Calculated properties

formula	symmetry	system	method	remark	result
Al4PSbAs2	Pm	-	PBEsol	-	average distance between As and its 4 nearest neighbours 2.469 Å; average distance between Sb and its 4 nearest neighbours 2.619 Å
Ga2Al2As3P	Fmm2, no. 42	-	SevenNet-0 (machine-learned potential)	-	cell volume per atom 23 Å^3/atom
CaZrO3	P3m1	neutral O interstitial, under +2% of biaxial strain in the (0001) plane (on the ordered crystal's own axes), 30-atom cell, from the pure elements	r2SCAN	doubtful: it includes the strain energy of another functional's geometry	E_f 0.7 eV
Zn4TeSeS2	P-42m, no. 111	-	SCAN	-	average electron effective mass 0.16 mₑ